First-principles data

Crystal & Space group & Method & Result \\
\hline
CdScZrF9 & P3m1 & r²SCAN & volume 18.1 Å³ per atom \\
MnLiO$_2$ & P2$_1$/c, #14 & r2SCAN+U+rVV10 & net magnetic moment 0.00 μB per atom \\
CrGeF$_7$ & Imma, #74 & r2SCAN+U+rVV10 & formation energy -2.77 eV per atom \\
BiGeTe$_3$ & R$\bar{3}$, #148 & r2SCAN+D4 & formation energy -0.20 eV per atom \\